Calculated properties

Al2Ca4N (#141) was studied in r²SCAN, where its permittivity at 633 nm (ε1) equals 2.6 and its permittivity at 633 nm (ε2) equals 13.
Within r²SCAN, Au2CuMn (#225) is found to have a permittivity at 633 nm (ε1) of -6.6 and a permittivity at 633 nm (ε2) of 16.
Within r²SCAN, Y6SiP2S3 (#12) is found to have a permittivity at 633 nm (ε1) of 3.9 and a permittivity at 633 nm (ε2) of 6.2.
Eu4LiB3N6 (#229) was studied in r²SCAN, where its permittivity at 633 nm (ε1) equals 2.1 and its permittivity at 633 nm (ε2) equals 2.9.
Cu3Rh2La (#191) was studied in r²SCAN, where its permittivity at 633 nm (ε1) equals -8.5 and its permittivity at 633 nm (ε2) equals 21.
Within r²SCAN, ZnAu4La5 (#123) is found to have a permittivity at 633 nm (ε1) of -6.5 and a permittivity at 633 nm (ε2) of 19.
Ni2TlSe2 (#139) was studied in r²SCAN, where its permittivity at 633 nm (ε1) equals 4.1 and its permittivity at 633 nm (ε2) equals 7.6.
AgPt3Ca4 (#25) was studied in r²SCAN, where its permittivity at 633 nm (ε1) equals -1.5 and its permittivity at 633 nm (ε2) equals 18.
Within r²SCAN, SnAl3Pt4La2 (#115) is found to have a permittivity at 633 nm (ε1) of -5.6 and a permittivity at 633 nm (ε2) of 14.
Fe2Ta3 (#123) was studied in r²SCAN, where its permittivity at 633 nm (ε1) equals 1.5 and its permittivity at 633 nm (ε2) equals 22.
Within r²SCAN, SnAuNa4 (#69) is found to have a permittivity at 633 nm (ε1) of 2.1 and a permittivity at 633 nm (ε2) of 11.
Within r²SCAN, MgZn2-type Ru2Sm is found to have a permittivity at 633 nm (ε1) of -6.3 and a permittivity at 633 nm (ε2) of 38.
Within r²SCAN, AgTiZr2O (#123) is found to have a permittivity at 633 nm (ε1) of -1.1 and a permittivity at 633 nm (ε2) of 22.
Mn3Ti3Ge2Si (#189) was studied in r²SCAN, where its permittivity at 633 nm (ε1) equals -0.01 and its permittivity at 633 nm (ε2) equals 24.
AgPd2Ba6 (#162) was studied in r²SCAN, where its permittivity at 633 nm (ε1) equals -6.1 and its permittivity at 633 nm (ε2) equals 7.9.
Within r²SCAN+rVV10, ZnY5Te4 (#87) is found to have a permittivity at 633 nm (ε1) of 1.9 and a permittivity at 633 nm (ε2) of 8.1.
Ba6In2O (Fm-3m) was studied in r²SCAN, where its permittivity at 633 nm (ε1) equals -1.3 and its permittivity at 633 nm (ε2) equals 11.
Within r²SCAN, SnTi4GeN2 (#187) is found to have a permittivity at 633 nm (ε1) of 1.6 and a permittivity at 633 nm (ε2) of 19.
FeDySi (#129) was studied in r²SCAN, where its permittivity at 633 nm (ε1) equals 0.30 and its permittivity at 633 nm (ε2) equals 15.
Within r²SCAN, SnFe4Zr (#216) is found to have a permittivity at 633 nm (ε1) of -3.0 and a permittivity at 633 nm (ε2) of 32.
Ir12La2P7 (#174) was studied in r²SCAN, where its permittivity at 633 nm (ε1) equals 11 and its permittivity at 633 nm (ε2) equals 19.
HfTaCu2Si4 (P4mm) was studied in r²SCAN, where its permittivity at 633 nm (ε1) equals 4.0 and its permittivity at 633 nm (ε2) equals 33.
Within r²SCAN, V5As (#65) is found to have a permittivity at 633 nm (ε1) of 2.4 and a permittivity at 633 nm (ε2) of 23.
Within r²SCAN, K6Au2HgO (C2/m) is found to have a permittivity at 633 nm (ε1) of 2.9 and a permittivity at 633 nm (ε2) of 4.0.
Au2YSi2 (#139) was studied in r²SCAN, where its permittivity at 633 nm (ε1) equals 5.1 and its permittivity at 633 nm (ε2) equals 16.
Within r²SCAN, Fe4TiHf (#216) is found to have a permittivity at 633 nm (ε1) of -1.6 and a permittivity at 633 nm (ε2) of 33.
Sn2Cu4MgSc (#123) was studied in r²SCAN, where its permittivity at 633 nm (ε1) equals -3.9 and its permittivity at 633 nm (ε2) equals 29.
La2Pd4AuSi3 (P-4m2) was studied in r²SCAN, where its permittivity at 633 nm (ε1) equals -2.3 and its permittivity at 633 nm (ε2) equals 13.
V3CrMn2 (P4/mmm) was studied in r²SCAN, where its permittivity at 633 nm (ε1) equals 9.8 and its permittivity at 633 nm (ε2) equals 19.
Within r²SCAN, Ga3Zn3La (#11) is found to have a permittivity at 633 nm (ε1) of -4.1 and a permittivity at 633 nm (ε2) of 33.
Within r²SCAN, D022 Pd3Nb is found to have a permittivity at 633 nm (ε1) of 13 and a permittivity at 633 nm (ε2) of 30.
Within r²SCAN, Sn5Ni5NbZr4 (#160) is found to have a permittivity at 633 nm (ε1) of 21 and a permittivity at 633 nm (ε2) of 23.